Simulation summary

HSE06 hybrid DFT run on CuPt [I4₁/amd, No. 141], neutral platinum-site vacancy, 32-atom supercell, Pt-rich conditions (remark: doubtful: it includes the strain energy of another functional's geometry) finished: formation energy = 1.03 eV
GGA-PBEsol run on Co₂O₇V₂ [C2/m, No. 12] finished: frequency of the lowest Γ-point optical mode (negative values denote imaginary frequencies) = 72.18 1/cm
HSE06 hybrid DFT run on Br₅ClCs₂Ti(100) [I4mm, No. 107], 3.7-Å-thick slab finished: calculated direct gap Eg,dir = 3.030 eV
r²SCAN+rVV10 run on Hf₂Se₈TiZr [P2/m, No. 10], yttrium at the hafnium position, 1 of 6 replaced (remark: doubtful: it includes the strain energy of another functional's geometry) finished: ΔE_sub = -0.19 eV